First-principles data

| compound | space group | functional | effective mass of electrons [m₀] |
|---|---|---|---|
| InGaAl₂O₆ | R3, rhombohedral | DFT-PBEsol | 0.29 |